Within HSE06+BSE, GeSe2O6 in P2_1/c (under biaxial strain of +0.5% in the (100) plane) is found to have a binding energy of the lowest direct exciton of 0.829 eV, an energy of the lowest bright exciton of 5.054 eV and a refractive index at 589 nm with excitons of 1.957.
Within r2SCAN, CuPdTa in P-6m2 (keeping the TaNiCu lattice) is found to have a density of states within about 0.2 eV of the Fermi level of 0.560 states/eV per atom, a mean Fermi velocity of 5.466 10⁵ m/s, a Drude plasma energy (mean over directions) of 6.601 eV, a Drude plasma energy (in the basal plane) of 6.020 eV, a Drude plasma energy (along c) of 7.631 eV and a resistivity times mean free path, ρλ (mean over directions) of 7.476 10⁻¹⁶ Ω m².